| Compound | Space group | System | Functional | (0001) out-of-plane strain [%] |
|---|---|---|---|---|
| GeY2Sb2Te7 | P3m1 | +1.5% (0001) biaxial strain | rev-vdW-DF2 | -1.217 |
| Cd3SSe2 | R3 | +2% biaxial strain in the (0001) plane | r²SCAN | -1.852 |
| WReS2Se2 | P-6m2 | +0.75% (0001) biaxial strain | r²SCAN+D3(BJ) | -0.661 |
| MoReS3Te | P3m1 | -0.5% (0001) biaxial strain | PBE+D3(BJ) | 0.285 |
| MoRu | P-6m2 | -1.2% (0001) biaxial strain | PBEsol | 0.693 |
| Ga2TeSe | R3m | -1.5% biaxial strain in the (0001) plane | PBE+D3(BJ) | 1.055 |
| 14H-SiC | P3m1 | +1.6% (0001) biaxial strain | PBEsol | -0.345 |
| HgO | P3221 | +1.5% (0001) biaxial strain | PBE+D3(BJ) | -1.044 |
| In3GaTe2Se2 | P3m1 | +1% (0001) biaxial strain | PBE+D3(BJ) | -0.798 |
| 2H-BaCoO3 | P63/mmc | +2% (0001) biaxial strain | PBEsol | -0.502 |
| TiNbAlC | P-3m1 | -0.75% biaxial strain in the (0001) plane | PBE | 0.430 |
| WMoSe2Te2 | P3m1 | -1% (0001) biaxial strain | PBE+D3(BJ) | 0.419 |
| ilmenite-type LiNbO3 | - | -1.2% (0001) biaxial strain | PBEsol | 0.424 |
| hexagonal La2O3 | P-3m1 | -3% biaxial strain in the (0001) plane | PBEsol | 3.867 |
| AlB2-type YB2 | - | +1.6% (0001) biaxial strain | PBE | -0.652 |
| RuCoNiSi6 | P3m1 | +3% (0001) biaxial strain | PBEsol | -2.331 |
| InGaZnO4 | R3m | +1.6% (0001) biaxial strain | PBE | -1.525 |
| CaCd2P2 | P-3m1 | -2% (0001) biaxial strain | PBEsol | 1.452 |
| AlAsO4 | P3121 | +4.5% (0001) biaxial strain | PBEsol | -1.760 |
| NbMoSe3Te | P3m1 | -1% (0001) biaxial strain | r²SCAN+D3(BJ) | 0.364 |
| Nb5N6 | P63/mcm | -3% (0001) biaxial strain | r²SCAN | 1.793 |
| ordered In0.25Ga0.75Te | P3m1 | -0.8% (0001) biaxial strain | PBE+D3(BJ) | 0.564 |
| PbGe4Se3Te2 | R3m | +1.2% (0001) biaxial strain | r²SCAN | -1.466 |
| BiRuO3 | R3c | +0.8% (0001) biaxial strain | PBE | -1.046 |